Calculated properties

BEEF-vdW on rev-vdW-DF2 geometries gives an ordered monolayer of the alcohol C18H38O (R-OH → RO* + ½ H2, R = octadecyl) on (110) face of bare tungsten (remark: this kind of calculation missed its lab check) a packing density with the lowest energy per molecule (out of 3.54, 4.04 and 4.72) of 4.72 molecules/nm². BEEF-vdW on rev-vdW-DF2 geometries predicts that an ordered monolayer of the carboxylic acid C9H18O2 (R-COOH → RCOO* + H*, R = octyl, H* on a surface anion) on pristine (0001) face of the α polymorph of Al2O3 (remark: this kind of calculation missed its lab check) has a packing density with the lowest energy per molecule (out of 2.56, 3.41 and 5.11) of 3.41 molecules/nm². BEEF-vdW on rev-vdW-DF2 geometries predicts that an ordered monolayer of the phosphonic acid C2H7O3P (R-PO(OH)2 → RPO3H* + ½ H2, R = ethyl) on (0001) face of bare cobalt (remark: this kind of calculation missed its lab check) has a packing density with the lowest energy per molecule (out of 3.17, 3.81 and 4.76) of 3.17 molecules/nm². optB88-vdW on rev-vdW-DF2 geometries gives an ordered monolayer of the phosphonic acid C4H11O3P (R-PO(OH)2 → RPO3H* + ½ H2, R = butyl) on (0001) face of bare ruthenium (remark: this kind of calculation missed its lab check) a packing density with the lowest energy per molecule (out of 3.17, 3.97 and 4.54) of 4.54 molecules/nm². optB88-vdW on rev-vdW-DF2 geometries gives an ordered monolayer of the phosphonic acid C12H24F3O3P (R-PO(OH)2 → RPO3H* + H*, R = 12,12,12-trifluorododecyl, H* on a surface anion) on clean (001) surface of monoclinic WO3 (remark: this kind of calculation missed its lab check; at one density or more, protons moved, so the layer isn't quite the equation's product) a packing density with the lowest energy per molecule (out of 1.84 and 3.69) of 3.69 molecules/nm². optB88-vdW on rev-vdW-DF2 geometries predicts that an ordered monolayer of the carboxylic acid C5H10O2 (R-COOH → RCOO* + ½ H2, R = butyl) on bare Au(111) (remark: this kind of calculation missed its lab check; without the herringbone reconstruction) has a packing density with the lowest energy per molecule (out of 3.92, 4.58 and 5.49) of 5.49 molecules/nm². r²SCAN+rVV10 on rev-vdW-DF2 geometries predicts that an ordered monolayer of the alcohol C10H5F17O (R-OH → RO* + H*, R = 1H,1H,2H,2H-perfluorodecyl, H* on a surface anion) on bare monoclinic HfO2(-111) (remark: this kind of calculation missed its lab check; at one density or more, protons moved, so the layer isn't quite the equation's product) has a packing density with the lowest energy per molecule (out of 2.29 and 3.44) of 2.29 molecules/nm². r²SCAN+rVV10 on rev-vdW-DF2 geometries predicts that an ordered monolayer of the alkene C6H12 (Si-H* + R-CH=CH2 → Si-CH2CH2R*, R = butyl) on hydrogen-terminated silicon (111) surface with a single hydrogen atom on every outermost silicon atom (remark: this kind of calculation missed its lab check) has a packing density with the lowest energy per molecule (out of 3.13, 3.91 and 5.21) of 3.91 molecules/nm². r²SCAN+rVV10 on rev-vdW-DF2 geometries gives an ordered monolayer of the alkyne C10H18 (R-C≡CH → RCC* + ½ H2, R = octyl) on (110) face of bare molybdenum (remark: this kind of calculation missed its lab check) a packing density with the lowest energy per molecule (out of 3.58, 4.09 and 4.77) of 3.58 molecules/nm². BEEF-vdW on rev-vdW-DF2 geometries gives an ordered monolayer of the phosphonic acid C8H19O3P (R-PO(OH)2 → RPO3H* + ½ H2, R = octyl) on (111) face of bare iridium (remark: this kind of calculation missed its lab check) a packing density with the lowest energy per molecule (out of 3.93, 4.49 and 5.24) of 4.49 molecules/nm². optB88-vdW on rev-vdW-DF2 geometries predicts that an ordered monolayer of the carboxylic acid C19H38O2 (R-COOH → RCOO* + H*, R = octadecyl, H* on a surface anion) on bare Cu2O(111) surface (remark: this kind of calculation missed its lab check; a non-stoichiometric surface may be more stable; at one density or more, not every molecule is bonded to the surface; at one density or more, protons moved, so the layer isn't quite the equation's product; at one density or more, includes a rearrangement of the surface) has a packing density with the lowest energy per molecule (out of 3.23 and 4.84) of 3.23 molecules/nm². rev-vdW-DF2 predicts that an ordered monolayer of the thiol C12H10S (R-SH → RS* + H*, R = biphenyl-4-yl, H* on a surface anion) on clean (-111) surface of monoclinic ZrO2 (remark: this kind of calculation missed its lab check; at one density or more, protons moved, so the layer isn't quite the equation's product) has a packing density with the lowest energy per molecule (out of 2.25 and 4.51) of 2.25 molecules/nm². rev-vdW-DF2 predicts that an ordered monolayer of the thiol C4H10S (R-SH → RS* + ½ H2, R = butyl) on bare Ni(111) (remark: this kind of calculation missed its lab check) has a packing density with the lowest energy per molecule (out of 3.85, 4.81 and 5.5) of 4.81 molecules/nm². BEEF-vdW on rev-vdW-DF2 geometries gives an ordered monolayer of the alkyne C14H26 (R-C≡CH → RCC* + ½ H2, R = dodecyl) on bare Cu(100) (remark: this kind of calculation missed its lab check) a packing density with the lowest energy per molecule (out of 3.94, 4.51 and 5.26) of 5.26 molecules/nm². BEEF-vdW on rev-vdW-DF2 geometries predicts that an ordered monolayer of the phosphonic acid C7H9O3P (R-PO(OH)2 → RPO3H* + H*, R = benzyl, H* on a surface anion) on bare wurtzite ZnO(10-10) (remark: this kind of calculation missed its lab check; at one density or more, protons moved, so the layer isn't quite the equation's product) has a packing density with the lowest energy per molecule (out of 2.39, 2.98 and 3.98) of 2.39 molecules/nm². rev-vdW-DF2 gives an ordered monolayer of the thiol C18H38S (R-SH → RS* + H*, R = octadecyl, H* on a surface anion) on bare rutile SnO2(110) (remark: this kind of calculation missed its lab check; sensitive to the slab's thickness; at one density or more, the slab's gap closes, so charge may pass between its sides) a packing density with the lowest energy per molecule (out of 2.33, 3.11 and 4.66) of 2.33 molecules/nm².